olivine lithium magnesium phosphate / LDA / electronic permittivity: 2.75
titanium beryllide (I4/mmm) / r²SCAN0 / bulk modulus: 133 GPa [lab value: bulk modulus = 123 GPa]